Simulation summary

Ta2V3C4 (C2/m, no. 12) by DFT (r2SCAN) => imaginary dielectric function ε2 (interband only) at 3 eV 15, imaginary dielectric function ε2 (interband only) at 5 eV 12
SrCa4La (P4/mmm, no. 123) by DFT (r2SCAN) => imaginary dielectric function ε2 (interband only) at 3 eV 2.9, imaginary dielectric function ε2 (interband only) at 5 eV 2.2
La2Pd2SbP (P-6m2, no. 187) by DFT (r2SCAN) => imaginary dielectric function ε2 (interband only) at 3 eV 12, imaginary dielectric function ε2 (interband only) at 5 eV 7.4
C18H12AuS12 (P-1, no. 2) by r²SCAN+rVV10 => imaginary dielectric function ε2 (interband only) at 3 eV 5.1, imaginary dielectric function ε2 (interband only) at 5 eV 3.6
Y2Au3Si2 (C2/m, no. 12) by DFT (r2SCAN) => imaginary dielectric function ε2 (interband only) at 3 eV 14, imaginary dielectric function ε2 (interband only) at 5 eV 8.1
A15 molybdenum by DFT (r2SCAN) => imaginary dielectric function ε2 (interband only) at 3 eV 21, imaginary dielectric function ε2 (interband only) at 5 eV 18
BaMg4 (I4/mmm, no. 139) by DFT (r2SCAN) => imaginary dielectric function ε2 (interband only) at 3 eV 5.3, imaginary dielectric function ε2 (interband only) at 5 eV 1.7
Ti5Cu (P-62m, no. 189) by DFT (r2SCAN) => imaginary dielectric function ε2 (interband only) at 0.5 eV 73, imaginary dielectric function ε2 (interband only) at 0.75 eV 61, imaginary dielectric function ε2 (interband only) at 1 eV 45, imaginary dielectric function ε2 (interband only) at 1.25 eV 40, imaginary dielectric function ε2 (interband only) at 1.5 eV 37, imaginary dielectric function ε2 (interband only) at 2 eV 28